Computed values

Compound; Theory; C-F distance in the transition state (breaking bond) [Å]; Magnitude of the transition state's imaginary frequency (rigid slab) [cm-1]; Net Bader charge on the adsorbate in the transition state [e]; Zero-point correction to the forward barrier [eV]
*CHC(CF2)O → *CHC(CF)O + *F over Cu(111); rev-vdW-DF2; 2.17; 174; -1.22; -0.08